{"formula": "vanadium cobalt boride VCoB8", "sg": "P21212", "xc": "PBE", "formation energy [eV/atom]": -0.2}
{"formula": "yavapaiite-type BaMoO8P2", "xc": "r2SCAN+U", "magnetic moment [μB/atom]": 0.0}
{"formula": "lambda-BEuO3", "xc": "PBEsol", "energy to lift an f electron into the empty bands, in the Hubbard-I limit [eV]": 8.7}
{"formula": "CuPt-ordered InAs0.5P0.5", "sg": "R3m", "xc": "r2SCAN+rVV10", "bulk modulus [GPa]": 65}